compound	space group	functional	result
Sr2RuPdN	P4/mmm	r2SCAN	EFG tensor eigenvalue V$_{zz}$ for Sr -8.84 ×10²¹ V/m²; quadrupole asymmetry parameter for strontium 0.32; magnitude of C$_Q$(Sr) 65.2 MHz; position of the highest-frequency peak in the strontium NQR spectrum 10.8 MHz; EFG tensor eigenvalue V$_{zz}$ for Ru -22.3 ×10²¹ V/m²; quadrupole asymmetry parameter for ruthenium 0.00
Sr3Mg8Zn3	Immm	r2SCAN	ε$_1$ at 633 nm -16; optical dielectric constant (imaginary part, 633 nm) 14
Ba$_2$IrPtZn$_6$	Fm$\bar{3}$m	r2SCAN	position of the highest-frequency peak in the zinc NQR spectrum 13.2 MHz
V$_2$CrPd$_8$	C2/m	r2SCAN	cell volume per atom 14.7 Å³ per atom
C15H9BF2O3	P-1	r²SCAN+rVV10 shifted to the HSE06 gap	589 nm refractive index along an indicatrix axis inclined at 19° to a 1.53; refractive index at 589 nm in a direction 31° from the b axis 2.10; principal refractive index at 589 nm (axis inclined 49° to c) 2.59
La$_5$Sn$_4$	C2/m	r2SCAN	⟨V$_{Bader}$⟩(La) 27.7 Å^3; ⟨V$_{Bader}$⟩(Sn) 39.6 Å^3
Y$_2$MoO$_3$(SeO$_3$)$_3$	P$\bar{1}$	r²SCAN shifted to the HSE06 gap	static refractive index n(0) 2.04; ε$_∞$ 4.17; optical constant n at 589 nm 2.09; Δn (long-wavelength limit) 0.151; birefringence at 589 nm 0.178; ν$_d$ 27
Sr$_2$PtO$_3$	Immm	r²SCAN shifted to the HSE06 gap	theoretical blueshift of the absorption onset from the bandgap 1.15 eV; E$_{onset}$ (direct absorption, α = 10/μm) 3.94 eV; absorption coefficient at 589 nm from direct transitions 0.00 per μm; maximum theoretical PV efficiency for a 0.5-micrometer-thick absorber (direct absorption only) 2.0 %
Sr3Mg7Pd4	C2/m	r2SCAN	⟨V$_{Bader}$⟩(Sr) 20.5 Å^3; ⟨V$_{Bader}$⟩(Mg) 11.5 Å^3; ⟨V$_{Bader}$⟩(Pd) 46.6 Å^3
CuNb(PO4)2	P21/m	r2SCAN	effective electron mass along a* 3.8 m_0; electron effective mass along b 14 m_0; effective mass of electrons along the crystallographic c axis 17 m_0
Pd3TiSe4	P-43m	r²SCAN+rVV10	λ at the reflectance dip 570 nm; R at the reflectance dip 14 %
C$_6$H$_5$F$_3$N$_2$OS	Pnma	r²SCAN+rVV10	electron effective mass along b 13 m_0; effective mass of electrons along the crystallographic c axis 14 m_0
AgZn$_2$GaAl	P2$_1$/m	r2SCAN	EFG tensor eigenvalue V$_{zz}$ for Ag -1.37 ×10²¹ V/m²; quadrupole asymmetry parameter for silver 0.68; EFG tensor eigenvalue V$_{zz}$ for Ga 0.91 ×10²¹ V/m²; quadrupole asymmetry parameter for gallium 0.18; magnitude of C$_Q$(Ga) 3.75 MHz; position of the highest-frequency peak in the gallium NQR spectrum 1.89 MHz
Cs$_3$ScU$_2$Te$_6$	C2/m	r²SCAN+rVV10 shifted to the HSE06 gap	refractive index at 589 nm for light polarized along b 2.26; real part of the refractive index for E ∥ a at 589 nm 2.27; index of refraction at 589 nm for light polarized perpendicular to the ab-plane 2.42
Li$_2$Ca(CO$_3$)$_2$	R$\bar{3}$	r²SCAN+rVV10	theoretical VBM–CBM gap 5.18 eV
NaFe4Mo5O20	P-1	r²SCAN+U	theoretical VBM–CBM gap 0.70 eV